With DFT-HSE06, we obtain for Sc4N2Te3 (Pnma) (-1.5% uniaxial strain along [100]) an a of 6.718 Å, a lattice parameter b of 11.23 Å, a lattice parameter c of 10.67 Å, a ρ of 4.873 g/cm^3, an average distance from each atom to its closest neighbor of 2.339 Å and a shortest Sc–X distance (X in the first shell) of 2.009 Å.

With HSE06+D3(BJ), we obtain for C7H4NiO2S7 (#15) (at a pressure of 2 GPa) (remark: without LO-TO splitting) a highest-frequency Γ mode without LO–TO splitting of 3175 cm^-1.

Calculations on CdI2-type SiS2 (P-3m1) with PET-OMat-S+D3(BJ) (machine-learned potential) yield a Voigt–Reuss–Hill shear modulus of 29.58 GPa, a VRH-averaged elastic modulus E of 74.42 GPa, a C11 of 186.8 GPa, a C12 of 42.44 GPa, a C13 of 19.98 GPa and a C33 of 42.21 GPa.

Calculations on Zr2NbB6 (R-3m) (on the lattice of NbW2B6) with DFT (LDA) yield a calculated band-gap energy of 0.0 eV.